First-principles data

According to r²SCAN, Cu at the Σ3 (111)[1-10] symmetric tilt grain boundary in bcc W (substituting for W 2.9 Å from the boundary plane, one solute atom per 0.70 nm²) (remark: this method missed its lab check) has an energy of the segregated solute minus that of the solute on a substitutional site in bulk W of 0.23 eV. According to r2SCAN+rVV10, acetylacetone (enol) adsorbed on bare diamond(100), with symmetric dimers (2×1) (coverage 0.99 per nm², intact) (remark: this method missed its lab check; at best metastable, as a reacted form is lower in r2SCAN+rVV10) has an adsorption energy, negative when adsorption is favourable of -5.20 eV. At the HSE level, substitutional gallium on the phosphorus site in indium(III) phosphide (charge 0, spin 1, about C3v symmetry, nucleus: P with 4 In at 2.56 to 2.57 Å, 4.18 Å from the atom with the most spin, mean of 6 alike) (remark: the ground state is unsure) shows a spin-up minus spin-down electron count in the atom's Voronoi cell of 0.070 electrons, a l = 0 projected spin population in the atom's PAW sphere of 0.004 electrons, a spin-up minus spin-down p occupation in the atom's PAW sphere of 0.037 electrons and a d contribution to the site's PAW-sphere spin magnetisation of 0.001 electrons. At the HISS level, substitutional lithium on the aluminum site in sapphire (aluminum oxide) (N↑ − N↓ equivalent to 1 μB at q = +1 and 0 μB at q = 0) (remark: such values missed their lab check) shows a reorganization energy in charge state +1, from the optimized geometry of charge state 0 of 1.53 eV, an electron–phonon coupling strength (Huang–Rhys factor) in charge state +1, from the geometry of charge state 0 of 22, an energy of the effective phonon mode at charge +1, 1D configuration coordinate for the +1/0 transition of 61 meV, a reorganization energy in charge state 0, from the optimized geometry of charge state +1 of 1.73 eV, an electron–phonon coupling strength (Huang–Rhys factor) in charge state 0, from the geometry of charge state +1 of 24 and an energy of the effective phonon mode at charge 0, 1D configuration coordinate for the +1/0 transition of 66 meV. At the PBEsol on HSE06 geometries level, Al on Ge's site next to S on Ge's site in diamond-cubic Ge (Fd-3m) (at the measured lattice, charge 0, spin 1/2, about C3v symmetry, nucleus: Al with 1 S at 2.41 Å and 3 Ge at 2.46 Å, part of the defect, 3.95 Å from the atom with the most spin) (remark: the cell is far too small for this state; sensitive to the k-mesh) shows a ²⁷Al quadrupolar coupling constant of 11.9 MHz and a spin-up minus spin-down electron count in the atom's Voronoi cell of 0.013 electrons. According to PBEsol ΔSCF on HSE06 geometries, a Si atom (bonded to 3 Si at 2.28 to 2.33 Å; 2.7 Å from the defect's centre; 2.2 Å into the Si from the interface) at C on Si's site with added H (charge -1; 3.8 Å into the Si from the interface) in a stack of (001)Si/SiO2 structure (remark: atoms' shifts narrowly missed their lab check; one small model of the interface; the frozen core made Si's shifts 12% too large in test molecules) has a ΔE_B(Si 2p) relative to the same atom in the defect-free system of -1.46 eV, a Si 2p initial-state shift referenced to the same atom without the defect of -1.32 eV and a Si 2p ΔBE, final-state part (with defect minus without, same atom) of -0.14 eV. According to RPBE, a pair made of substitutional silicon on the boron site and substitutional carbon on the boron site in h-boron nitride (C1-symmetric configuration, charge 0, at the experimental lattice) has a defect bond length d_C-N (shortest) of 1.329 Å. At the HISS level, substitutional selenium on the oxygen site in monoclinic gallium(III) oxide (3-fold Ga-coordinated O site, mean distance 1.91 Å, total magnetic moment 1 μB for q = +3 and 0 μB for q = +2) (remark: one charge is never the lowest (negative U); this method missed its lab check) shows a (3+/2+) defect level above the top of the valence band of 1.26 eV and a (3+/2+) defect level below the bottom of the conduction band of 4.13 eV. According to r²SCAN, an O atom (bonded to 2 Ga and 1 Zn; 2.86 Å from the defect) at interstitial H (charge -1; as H on metal; nearest metals Ga at 1.5 Å, Ga at 2.6 Å, Ga at 2.8 Å, Ga at 3.1 Å and Zn at 3.1 Å) in non-crystalline Ga-Zn oxide of metal composition Ga:Zn = 2:1 (remark: not checked against measurements; a learned potential made the glass; usually not the lowest form at this charge; includes a lasting rearrangement of the glass; without the cell's charged background, about 0.2 eV higher per unit of positive charge; with the core hole its sign may differ) has an initial-state contribution to the O 1s binding energy shift from the average over O atoms in the defect-free film of -0.26 eV and an initial-state O 1s core-level binding energy shift relative to the same atom in the defect-free structure of 0.03 eV. At the harmonic transition-state theory on RPBE//rev-vdW-DF2 level, the reaction SiH3OC(CH3)(CHC(CH3)(O))* → SiH2OC(CH3)(CHC(CH3)(O))* + H* on Rh(100) (remark: it probably has a faster way to split; no saddle, as the path falls straight to the products; a reactant or product has no intact minimum; further bonds break past the saddle) shows a base-10 logarithm of the per-site reverse rate constant in s⁻¹ at 300 °C and unit coverages of -0.5. At the BEEF-vdW on rev-vdW-DF2 geometries level, an ordered monolayer of the thiol C12H10S (R-SH → RS* + H*, R = biphenyl-4-yl, H* on a surface anion) on clean rutile TiO2(110) (remark: not checked against measurements; sensitive to the slab's thickness; a small difference, which magnifies errors; at one density or more, not every molecule is bonded to the surface; at one density or more, protons moved, so the layer isn't quite the equation's product) shows a ΔE per added molecule (3.49 → 5.23 molecules/nm², ΔE < 0 favorable) of 0.2 eV. At the PBEsol on HSE06 geometries level, a pair made of substitutional calcium on the aluminum site and substitutional calcium on the aluminum site in aluminum nitride (charge 0, spin 1, about C1 symmetry, nucleus: Al with 4 N at 1.85 to 1.90 Å, 3.45 Å from the atom with the most spin) (remark: the isotropic part lacks core polarization) shows an isotropic ²⁷Al HFCC of -10.6 MHz and a ²⁷Al dipolar hyperfine coupling b (A_∥ = a_iso + 2b) of 0.26 MHz. At the r2SCAN-D4//ωB97X-D3(BJ) level, the product complex of the gas-phase silylation Ir(EtCp)(CO)2 + SiH4 → Ir(SiH3)(CO)2 + EtCpH (singlet; EtCpH: 1-ethylcyclopentadiene) (remark: not checked against measurements) shows a ΔH(298 K) relative to separated reactants of -25.8 kJ mol⁻¹. At the HSE level, substitutional lead on the gallium site in indium gallium zinc oxide (R3m) (ordered cell, defect charge +1) (remark: its small supercell probably lowers the symmetry) shows a smallest eigenvalue of the on-site force-constant matrix of Pb of 26.1 eV/Å², an on-site force constant of Pb along the intermediate principal axis of 26.1 eV/Å² and a Pb self-force constant along the stiffest principal axis of 31.0 eV/Å². According to r2SCAN+rVV10 with HSE06 band edges, substitutional tin on the selenium site in orthorhombic germanium monoselenide (remark: a charge may not be stable) has a (4+/2+) defect level above the top of the valence band of 0.11 eV, a (4+/2+) defect level below the bottom of the conduction band of 1.25 eV, a (2+/0) defect level above the top of the valence band of 0.24 eV and a (2+/0) defect level below the bottom of the conduction band of 1.11 eV. At the RPBE ΔSCF on r2SCAN+rVV10 geometries level, a Ta atom (bonded to 5 F, and to Mo of the surface) of intact adsorbed TaF5 on bare Mo(110) (coverage 0.89 per nm²) (remark: not checked against measurements; partly dissociated, with a bond stretched by over 18%; less sure for a transition metal in a compound) shows a work-function-corrected Ta 4f7/2 binding energy shift vs. Ta with 5 bonded F neighbours in TaF5 vapour (Φ of the adsorbate-free surface added) of -6.24 eV. At the HSE06 ΔSCF on r2SCAN+rVV10 geometries level, a surface O atom (bonded to Ga, and to Si of the adsorbate; level with the adsorbate-free surface's top heavy atom) beside the adsorbed product of the step O-H* + Si2Cl6 → O-Si(SiCl3)Cl2* + HCl (SiCl3 = trichlorosilyl) on (3OH + H2O)/GaN(0001) with one adsorbate on each top-layer Ga (coverage 0.95 × 10¹⁴ cm⁻²) (remark: its lab check passed, but had no case like this; the slab has an unscreened polarization field; the surface is metastable, as it has a lower form; the slab's own field lowers the top's lines by roughly 0.2 eV against the substrate's; the product may have lower forms) shows a BE(O 1s) relative to E_vac of the surface prior to adsorption (single-line experimental calibration) of 535.94 eV. At the r2SCAN+rVV10//rev-vdW-DF2 level, the reaction Ru(C2H5)Cp(CO)2* → Ru(C2H5)(CO)2* + (Cp)* on Ru(0001) precovered with 10.1 H per nm² (periodic surface cell of 1.59 square nanometres) (remark: the same calculation in rev-vdW-DF2 missed its lab check on clean surfaces' barriers; the barrier may be too high, as the path starts above the reactants' lowest state; the search may have missed a lower arrangement of the layer; DFT didn't follow the whole path) shows a barrier height from the adsorbed reactant to the transition state of 1.42 eV and an E_a,app (from the gas-phase reactant) of -1.49 eV. According to RPBE//rev-vdW-DF2, the CoCl2* + H* → CoCl* + HCl* reaction on Al/Co-terminated CoAl(110) predosed to 6.6 H per nm² (periodic surface cell of 0.91 square nanometres) (remark: only an estimate, as no saddle converged) has an activation energy relative to the separately adsorbed reactants of 0.97 eV, an activation energy of the reverse reaction from the separately adsorbed products of 0.32 eV and a difference in gas-referenced transition-state energy between the covered and clean surfaces (covered − clean) of -0.37 eV. At the rev-vdW-DF2 level, CF2 adsorbed on TiN(111) with F occupying all sites of the next N layer (1.08 intact molecules per nm²) (remark: not checked against measurements; an idealized termination; a bond of the surface opens) shows an adsorption energy, negative when adsorption is favourable of -0.01 eV. According to r2SCAN+rVV10, the reaction ZnEt2 → ZnEt* + Et* (dissociative adsorption) on monolayer MoS2, with one top S in 16 missing (1.40 nm² simulation cell) (remark: not checked against measurements) has a reactant adsorption energy (negative if bound) of -0.60 eV and a product energy referenced to the separated reactants, at the energetically preferred site found of 0.30 eV. According to HSE06 on r2SCAN geometries, a Ga atom (bonded to 4 O; to 5 O without the defect; 2.38 Å from the defect) at an O vacancy (charge 0; the missing O was bonded to 2 Ga and 2 Zn; nearest metals Ga at 1.3 Å, Zn at 1.8 Å, Zn at 2.0 Å, Ga at 2.4 Å and Ga at 3.2 Å) in amorphous 1:2:1 indium-gallium-zinc oxide (remark: such values missed their lab check; a learned potential made the glass; includes a lasting rearrangement of the glass) has a ⁷¹Ga quadrupolar coupling constant C_Q of 27.8 MHz. At the optB88-vdW//rev-vdW-DF2 level, the reaction MoCl4* + SiI3* → MoCl3* + SiClI3* on the Si-terminated Mo5Si3(110) surface (remark: this method puts whole depositions too far uphill; a bond is so stretched that an adsorbate may be little more than its pieces) shows a reaction energy with each species adsorbed separately of -1.07 eV. At the r2SCAN+rVV10 level, P21/c Hf0.5Zr0.5O2 co-doped with 6.25% Al on the cation sublattice and 3.12% Cl on the anion sublattice (fully relaxed Hf15Zr15Al2O62Cl2 supercell, one special quasi-random structure) (remark: not checked against measurements) shows a Hill-averaged bulk modulus of 215 GPa and an isotropic aggregate shear modulus, (G_V + G_R)/2 of 78 GPa. According to LAK on r2SCAN geometries, an O atom (bonded to 4 In; 3.56 Å from the defect) at an O vacancy (charge 0; the missing O was bonded to 3 In and 1 Ga; nearest metals In at 1.5 Å, In at 2.4 Å, Ga at 2.5 Å, In at 2.6 Å and In at 2.8 Å) in non-crystalline In-Ga oxide of metal composition In:Ga = 3:1 (remark: such values missed their lab check; a learned potential made the glass; it may ionize in a larger cell; includes a lasting rearrangement of the glass) has a ¹⁷O NMR quadrupolar coupling parameter C_Q of 1.02 MHz. At the ωB97M-V/SMD//B3LYP-D4 level, Si-Ge bond breaking by H2O, with assistance from NH3, in the water-solvated SiH(OH)2-GeH3 cluster model of SiGe (plus 3 explicit H2O, etchant conc. 1 M, proceeding associatively) (remark: this method missed its lab check) shows a ΔE_elec of the product complex vs. separated reactants of -137.8 kJ mol⁻¹. At the ωB97M-V/SMD//B3LYP-D4 level, the cleavage of the Al–N bond by HCl in water for the Al(NH2)2(NH3)-NHAl(NH2)2(NH3) cluster model of AlN (3 additional explicit water molecules, 1 M preassociated etchant, direct pathway without adduct formation) (remark: this method missed its lab check; includes the metal's uptake of water; the metal may hold too few waters; forms with a further bridge, which can be much lower, were left out) shows a ΔE_elec of the reactant complex vs. separated reactants of -417.0 kJ mol⁻¹, an electronic energy of the transition state relative to the separated reactants (Al-Cl forms and Al-N breaks) of -303.8 kJ/mol and a ΔE_elec of the product complex vs. separated reactants of -363.1 kJ mol⁻¹. According to r²SCAN, an O atom (bonded to 3 Ga; 3.23 Å from the defect) at an O vacancy with one H 2.2 Å away (charge -1; as H on metal; the missing O was bonded to 2 Ga and 1 Zn; the metals nearest to the vacant site are Ga at 1.6 Å, Ga at 1.7 Å, Zn at 2.4 Å, Ga at 3.0 Å and Ga at 3.1 Å) in amorphous Ga-Zn oxide (Ga:Zn = 5:1) (remark: not checked against measurements; a learned potential made the glass; metals trap two of the electrons; without the cell's charged background, about 0.2 eV higher per unit of positive charge; with the core hole its sign may differ) has an initial-state contribution to the O 1s binding energy shift from the average over O atoms in the defect-free film of -0.83 eV and an initial-state O 1s core-level binding energy shift relative to the same atom in the defect-free structure of -0.20 eV. According to rev-vdW-DF2, an interstitial N atom in the subsurface layers of the Al/Rh-terminated RhAl(110) slab (1.3 N atoms/nm², lowest-energy site within 2.15 Å below the surface) (remark: this method missed its lab check on pure metals) has a N absorption energy E_abs referenced to gas-phase NH3 − 3/2 H2 (negative values are exothermic) of 2.50 eV and a relative energy vs. surface N of 1.44 eV. At the LAK on r2SCAN geometries level, an O atom (bonded to 3 Ga at 1.83 to 1.97 Å) in amorphous 1:4:1 indium-gallium-zinc oxide (quenched structure 6, no defects) (remark: such values missed their lab check; a learned potential made the glass) shows a ¹⁷O NMR quadrupolar coupling parameter C_Q of 5.49 MHz. At the G0W0@ωB97X-D3(BJ)//ωB97X-D3(BJ) level, gaseous MeCHO (name: acetaldehyde) shows a binding energy of occupied level 7, counted from the highest, with levels of like energy grouped of 19.9 eV. According to LAK on r2SCAN geometries, an In atom (bonded to 6 O at 2.12 to 2.43 Å) in amorphous In-Zn oxide (In:Zn = 1:3) (defect-free, quenched sample 5) (remark: such values missed their lab check, which had only other elements; a learned potential made the glass) has a ¹¹⁵In quadrupole coupling C_Q (eQV_zz/h) of 237 MHz.